According to r2SCAN, trigonal In2Hf4BN (10-10) in P-3m1 (8.6 Å film) has a surface energy σ of 2.30 J/m2. At the PBEsol level, Si incorporated on the Al sublattice in triclinic Al2Au8Mg in P-1 (1 in 6) shows a DOS within ~0.4 eV of E_F of 0.245 states/eV per atom.